HSE06 (relaxed in HSE06) run on substitutional F on the O site in amorphous Ga-Zn-O (Ga:Zn = 1:2) (remark: a learned potential made the glass; not checked against measurements; some of its traps are shallow in r2SCAN, and may ionise in a larger cell) finished: standard deviation over sites of the transition level (+1/-1) = 0.27 eV
HSE06 (relaxed in HSE06) run on substitutional hydrogen on an oxygen site, H_O, in amorphous indium gallium tin oxide (In:Ga:Sn = 1:1:1) (remark: a learned potential made the glass; not checked against measurements; the RPA puts such levels lower in energy; some of its traps are shallow in r2SCAN, and may ionise in a larger cell; at some sites another trap is over 1 eV lower) finished: standard deviation over sites of the transition level (+1/-1) = 0.25 eV, standard deviation over sites of the transition level (+1/-1, after any downhill hop at each charge) = 0.34 eV